## amorphous Ge8Se50Te42
r2SCAN+rVV10 results
remark: a learned potential made the glass
mass per unit volume: 5.00 g/cm3

## Se66Si19Ga15 glass
r2SCAN+rVV10 results
remark: a learned potential made the glass
density (d): 3.749 g/cm3
modulus of elasticity: 14.743 GPa
mean number of nearest neighbours: 2.797
average bond length d_avg: 2.345 Å
formation energy: -0.435 eV/atom

## amorphous Ge25Si22Se53
r2SCAN+rVV10 results
remark: a learned potential made the glass
mass per unit volume: 4.01 g/cm3

## Si0.59Al0.22B0.19O0.74N0.71 glass
r2SCAN+rVV10 results
remark: a learned potential made the glass
density (d): 2.680 g/cm3
modulus of elasticity: 149.413 GPa
average coordination number of the cations: 3.869
average bond length d_avg: 1.689 Å
formation energy: -1.939 eV/atom

## Se42As39S19 glass
r2SCAN+rVV10 results
remark: a learned potential made the glass
mass per unit volume: 4.03 g/cm3

## SiO2-B2O3-Al2O3 glass (molar ratio 75.8:17.4:6.8)
r2SCAN+rVV10 results
remark: a learned potential made the glass; the cells have voids
mass per unit volume: 2.25 g/cm3

## Si0.61Mg0.29Ti0.1O1.02N0.46 glass
a learned potential results
mass per unit volume: 2.780 g/cm3
atomic number density ρ_0: 80.274 atoms/nm³
average coordination number of the cations: 4.300

## non-crystalline Co70B24Fe6
r²SCAN results
remark: a learned potential made the glass
mass per unit volume: 8.17 g/cm3

## non-crystalline Fe66Si17P9B8
r²SCAN results
remark: a learned potential made the glass
density (d): 6.687 g/cm3
mean number of nearest neighbours: 11.755
average bond length d_avg: 2.503 Å
formation energy: -0.097 eV/atom

## Te34Se30S22Ge14 glass
r2SCAN+rVV10 results
remark: a learned potential made the glass
density (d): 4.446 g/cm3
modulus of elasticity: 17.495 GPa
mean number of nearest neighbours: 2.353
average bond length d_avg: 2.463 Å
formation energy: -0.043 eV/atom

## non-crystalline Al75Y13.3Ni11.7
r²SCAN results
remark: a learned potential made the glass
mass per unit volume: 3.69 g/cm3

## In2O3-doped SnO2 glass (20.5 mol% In2O3)
r2SCAN+rVV10 results
remark: a learned potential made the glass
density (d): 6.650 g/cm3
modulus of elasticity: 116.547 GPa
average coordination number of the cations: 5.806
average bond length d_avg: 2.097 Å
formation energy: -1.757 eV/atom

## non-crystalline Zr63Pd37
r²SCAN results
remark: a learned potential made the glass
density (d): 8.040 g/cm3
mean number of nearest neighbours: 12.327
average bond length d_avg: 3.059 Å
formation energy: -0.421 eV/atom

## Se38Te33As29 glass
r2SCAN+rVV10 results
remark: a learned potential made the glass
mass per unit volume: 4.94 g/cm3

## Te70Sb16Se14 glass
r2SCAN+rVV10 results
remark: a learned potential made the glass
density (d): 5.678 g/cm3
modulus of elasticity: 19.769 GPa
mean number of nearest neighbours: 2.447
average bond length d_avg: 2.815 Å
formation energy: 0.046 eV/atom

## amorphous Si28Ga10Se62
r2SCAN+rVV10 results
remark: a learned potential made the glass
mass per unit volume: 3.61 g/cm3

## In2O3-Ga2O3-SiO2 glass (molar ratio 58.9:19.6:21.4)
r2SCAN+rVV10 results
remark: a learned potential made the glass
density (d): 6.029 g/cm3
modulus of elasticity: 104.197 GPa
average coordination number of the cations: 5.244
average bond length d_avg: 2.061 Å
formation energy: -1.988 eV/atom

## In2O3-SnO2-SiO2 glass (molar ratio 29:43.9:27.1)
r2SCAN+rVV10 results
remark: a learned potential made the glass
density (d): 5.867 g/cm3
modulus of elasticity: 109.445 GPa
average coordination number of the cations: 5.427
average bond length d_avg: 2.044 Å
formation energy: -2.030 eV/atom

## SiO2-Al2O3-ZrO2 glass (molar ratio 56.6:25.8:17.6)
r2SCAN+rVV10 results
remark: a learned potential made the glass
mass per unit volume: 3.03 g/cm3

## amorphous La51Zr42Ge7 oxide
r2SCAN+rVV10 results
remark: a learned potential made the glass
mass per unit volume: 5.78 g/cm3

## Si0.75Ca0.25O0.68N0.71 glass
r2SCAN+rVV10 results
remark: a learned potential made the glass
mass per unit volume: 2.80 g/cm3

## amorphous Sb23Te39Se38
r2SCAN+rVV10 results
remark: a learned potential made the glass
density (d): 5.418 g/cm3
modulus of elasticity: 18.015 GPa
mean number of nearest neighbours: 2.430
average bond length d_avg: 2.709 Å
formation energy: -0.037 eV/atom

## Al2O3-HfO2-ZrO2-SiO2 glass (molar ratio 60:16:16:8)
r2SCAN+rVV10 results
remark: a learned potential made the glass
mass per unit volume: 4.14 g/cm3

## amorphous Si18S51Se31
r2SCAN+rVV10 results
remark: a learned potential made the glass
density (d): 2.624 g/cm3
modulus of elasticity: 9.966 GPa
mean number of nearest neighbours: 2.360
average bond length d_avg: 2.187 Å
formation energy: -0.272 eV/atom